| compound | space group | case | functional | result |
|---|---|---|---|---|
| Sr4Al5La | No. 123 | - | PBEsol | density of states N(E) averaged over approximately E_F ± 0.2 eV 0.610 states/eV per atom; Voigt–Reuss–Hill shear modulus 23.06 GPa; VRH Young's modulus 56.98 GPa; c11 48.73 GPa; c12 28.37 GPa; c13 30.04 GPa |
| TiTa | Pmmn | on the lattice of TiMo | PBEsol | density of states N(E) averaged over approximately E_F ± 0.2 eV 1.473 states/eV per atom; Voigt–Reuss–Hill shear modulus 40.34 GPa; VRH Young's modulus 113.6 GPa; VRH Poisson's ratio 0.408; longitudinal sound speed in the polycrystalline material 4.634 km s⁻¹; aggregate shear-wave velocity V_S 1.824 km s⁻¹ |